DFT results

| crystal | space group | functional | computed smallest direct gap [eV] |
|---|---|---|---|
| tetragonal PbZrBa2O6 | P4/mmm, No. 123 | PBEsol | 0.557 |